With MS2, we obtain for cubic TiN (F$\bar{4}$3m, No. 216) (remark: doubtful: it includes the strain energy of another functional's geometry) an energy per atom referenced to the WC-type structure of 26.23 meV per atom.